{"formula": "ScCoGa3", "sg": "Pm-3m, No. 221", "case": "neutral Sc(Ga) defect (14-fold site), 30-atom cell, from the pure elements", "xc": "r2SCAN-L", "remark": "doubtful: it includes the strain energy of another functional's geometry", "formation energy [eV]": -0.36}
{"formula": "SrNi2Ga9", "sg": "P6/mmm, No. 191", "case": "Pb(Ga) defect (2-fold site), 1 in 18", "xc": "HSE12s", "density of states within about 0.4 eV of the Fermi level [states/eV per atom]": 0.302}
{"formula": "Sc5RhAg4", "sg": "P4/mmm, No. 123", "case": "(101) surface plane, 13.0 Å film", "xc": "optB88-vdW", "density of states within about 0.2 eV of the Fermi level [states/eV per atom]": 0.966}
{"formula": "VP2O7", "sg": "C2/c, No. 15", "xc": "GGA-PBEsol", "largest spin moment on one atom [μB]": 0.732}